First-principles data

- C6H9N5Pd in P-1, under 8 GPa: TASK calculated minimum direct energy gap 3.288 eV
- PbSbAsO6 in P312, in the unit cell of BaSbAsO6: HSE06 calculated minimum direct energy gap 4.171 eV, orientationally averaged effective hole mass (harmonic average) 0.640 mₑ
- BiAs5S2Te7 in Cm: LDA (remark: doubtful) calculated minimum direct energy gap 0.335 eV
- YSc6InN8 in C2/m, +1% biaxial strain in the (001) plane: r²SCAN calculated minimum direct energy gap 0.822 eV
- C7H5Br2NO2 in P-1, under 1.5 GPa: HSE06+D3 calculated minimum direct energy gap 3.801 eV
- Ba-Ca-Pb compound BaCaPb in P4/nmm: HSE06 calculated minimum direct energy gap 0.628 eV, Hill shear modulus 16.38 GPa, modulus of elasticity (Hill average) 40.59 GPa, c11 52.55 GPa, c12 5.62 GPa, c13 18.22 GPa
- Ag2HfSeO6 in R3: r2SCANh calculated minimum direct energy gap 1.743 eV, 50th-percentile optical transition energy 8.896 eV
- Cs2TiBr4I2 in Immm: HSE06 calculated minimum direct energy gap 2.352 eV
- NaScAsH in P63mc, on the lattice of NaAlAsH: r²SCAN calculated minimum direct energy gap 1.985 eV
- PbZnOTe in P6_3mc: evGW0@PBEsol calculated minimum direct energy gap 2.510 eV
- orthorhombic calcium zirconate in Pnma, +1.6% uniaxial deformation along [010]: CAM-B3LYP calculated minimum direct energy gap 8.893 eV, 50th-percentile optical transition energy 13.59 eV
- cubic germanium telluride in Fm-3m: PBE0 (remark: doubtful) calculated minimum direct energy gap 1.070 eV
- C7H6ClNO2 in P-1, under 3 GPa: DD-r2SCANH calculated minimum direct energy gap 5.874 eV
- C32H22Br2O2 in P-1, at 2 GPa: HISS calculated minimum direct energy gap 4.039 eV
- Sn3SiS4Se4 in P2/m, on the lattice of Sn3GeS4Se4: GW (G0W0@r2SCAN) calculated minimum direct energy gap 1.885 eV
- magnesium tin telluride (Mg2SnTe4) in I-42m: revTPSS calculated minimum direct energy gap 1.331 eV